Simulation summary

| crystal | space group | system | theory | result |
|---|---|---|---|---|
| Ti7NiSi8 | Cm | at 16 GPa | DFT (PBE) | longest center-to-vertex distance in the Si coordination polyhedron 2.707 Å; relative volume variation -9.045 % |
| NbV2WSi8 | Pmmm, orthorhombic | pressure: 2 GPa | DFT (PBE) | longest center-to-vertex distance in the Si coordination polyhedron 2.758 Å; relative volume variation -1.073 % |
| Co2GeSi | P21 | -1% biaxial strain in the (001) plane | DFT (PBEsol) | longest center-to-vertex distance in the Si coordination polyhedron 2.818 Å; lattice strain Δd/d0 of the (001) planes 0.959 % |
| TiPtSi | Pnma, orthorhombic | biaxially strained by -2% in the (010) plane | DFT (PBEsol) | longest center-to-vertex distance in the Si coordination polyhedron 2.754 Å; lattice strain Δd/d0 of the (010) planes 1.976 % |
| Si4C3Ge | Cm, monoclinic | uniaxially strained by -4.5% along [100] | DFT (PBEsol) | longest center-to-vertex distance in the Si coordination polyhedron 2.124 Å; average strain perpendicular to the loading direction 1.296 % |
| IrNiSi2 | Pmn21 | +1.5% biaxial strain in the (001) plane | DFT (PBE) | longest center-to-vertex distance in the Si coordination polyhedron 2.792 Å; lattice strain Δd/d0 of the (001) planes -1.383 % |
| Pt3NiGe2Si2 | Pm, monoclinic | uniaxially strained by -2.4% along [001] | DFT (PBEsol) | longest center-to-vertex distance in the Si coordination polyhedron 2.843 Å; average strain perpendicular to the loading direction 0.843 % |
| Ge3Si3C | Cm, monoclinic | uniaxially strained by +1% along [001] | DFT (PBEsol) | longest center-to-vertex distance in the Si coordination polyhedron 2.441 Å |
| Ge5Si | Imm2, orthorhombic | uniaxially strained by -2% along [100] | DFT (PBEsol) | longest center-to-vertex distance in the Si coordination polyhedron 2.405 Å; average strain perpendicular to the loading direction 0.407 % |
| TiSi | Cmmm | +0.8% biaxial strain in the (010) plane | DFT (PBEsol) | longest center-to-vertex distance in the Si coordination polyhedron 2.787 Å; lattice strain Δd/d0 of the (010) planes -1.050 % |
| LaZr3Si4 | Pm | -1.5% biaxial strain in the (001) plane | r2SCAN meta-GGA | longest center-to-vertex distance in the Si coordination polyhedron 3.215 Å; lattice strain Δd/d0 of the (001) planes 1.467 % |
| orthorhombic tridymite (SiO2) | C2221, orthorhombic | uniaxially strained by -1% along [010] | DFT (PBE) | longest center-to-vertex distance in the Si coordination polyhedron 1.626 Å; average strain perpendicular to the loading direction 0.119 % |
| HfTiSi2 | Cmmm, orthorhombic | - | DFT (PBEsol) | longest center-to-vertex distance in the Si coordination polyhedron 2.966 Å |
| Ge3Si5 | Cm, monoclinic | uniaxially strained by +3% along [100] | DFT (PBEsol) | longest center-to-vertex distance in the Si coordination polyhedron 2.443 Å; average strain perpendicular to the loading direction -0.506 % |
| TiSiO4 | Cmmm, orthorhombic | - | DFT (PBE) | longest center-to-vertex distance in the Si coordination polyhedron 1.827 Å |
| SnSi3O8 | Pmmm, orthorhombic | biaxially strained by -1% in the (001) plane | DFT (PBEsol) | longest center-to-vertex distance in the Si coordination polyhedron 1.906 Å; lattice strain Δd/d0 of the (001) planes 0.260 % |
| MnVSi2 | P21, monoclinic | uniaxially strained by -3.6% along [010] | DFT (PBEsol) | longest center-to-vertex distance in the Si coordination polyhedron 2.939 Å; average strain perpendicular to the loading direction 0.992 % |
| Si5C4Ge | Cm, monoclinic | uniaxially strained by +1% along [100] | DFT (PBEsol) | longest center-to-vertex distance in the Si coordination polyhedron 1.978 Å; average strain perpendicular to the loading direction -0.198 % |
| GeSiO4 | P21/c | +0.75% uniaxial strain along [001] | DFT (PBEsol) | longest center-to-vertex distance in the Si coordination polyhedron 1.846 Å; average strain perpendicular to the loading direction -0.212 % |
| Ni4SiGe3 | Pm | +3% biaxial strain in the (010) plane | DFT (PBE) | longest center-to-vertex distance in the Si coordination polyhedron 2.477 Å; lattice strain Δd/d0 of the (010) planes -4.629 % |
| SnSi3C2Ge2 | Pmm2 | +2.4% biaxial strain in the (001) plane | r2SCAN meta-GGA | longest center-to-vertex distance in the Si coordination polyhedron 2.319 Å; lattice strain Δd/d0 of the (001) planes -3.532 % |
| beta-Y2Si2O7 | C2/m | +0.5% uniaxial strain along [001] | DFT (PBE) | longest center-to-vertex distance in the Si coordination polyhedron 1.649 Å; average strain perpendicular to the loading direction -0.165 % |
| TbIrSi2 | Immm, orthorhombic | uniaxially strained by -3% along [100] | DFT (PBE) | longest center-to-vertex distance in the Si coordination polyhedron 2.659 Å; average strain perpendicular to the loading direction 0.924 % |
| HfSi2O6 | C2, monoclinic | biaxially strained by -0.8% in the (001) plane | DFT (PBE) | longest center-to-vertex distance in the Si coordination polyhedron 1.640 Å; lattice strain Δd/d0 of the (001) planes 0.318 % |